Simulation summary

Sr2YNbO6 (space group Fm-3m)
functional: r²SCAN
distance to the next valence band: 0.00 eV

K3CeBi3S8 (space group R-3m)
functional: HSE
calculated least direct gap: 2.27 eV
calculated band gap with spin-orbit coupling: 2.00 eV
calculated least direct gap with spin-orbit coupling: 2.13 eV

Y2Ru2Al (space group C2/c)
functional: r²SCAN
reflectance (450 nm): 55 %
reflectance (550 nm): 54 %
reflectance (633 nm): 55 %
reflectance (650 nm): 56 %

Mg2VPt9 (space group P4/mmm)
functional: r²SCAN
states at the Fermi level per eV per atom of its element (V 3d): 1.49
states at the Fermi level per eV per atom of its element (Pt 5d): 0.83

La3Rh7Cu2 (space group R-3m)
functional: r²SCAN
absorption of a small sphere in water (400 to 700 nm): 13 μm²/μm³
absorption of a small sphere in water (700 to 1350 nm): 3.5 μm²/μm³

Sr2Pd3Sn4Ge (space group P-4m2)
functional: r²SCAN
electrons per atom (filled shells, Pd 4d): 9.4
band centre from the Fermi level (filled shells, Pd 4d): -3.26 eV
electrons per atom (filled shells, Sn 5s): 1.5
band centre from the Fermi level (filled shells, Sn 5s): -7.49 eV
electrons per atom (filled shells, Sn 5p): 2.9
band centre from the Fermi level (filled shells, Sn 5p): -2.91 eV

ordered NaInTe0.5S1.5 (space group C2)
functional: r2SCAN+rVV10
energy above hull: 64 meV/atom
cohesive energy: 3.37 eV/atom
density: 3.70 g/cm³
formation energy with spin-orbit coupling: -0.958 eV/atom

MgCu3P2 (space group C2/m)
functional: r²SCAN
colour CIELAB (L*): 71
colour CIELAB (a*): 0.00
colour CIELAB (b*): -1
colour CIELAB (C*): 1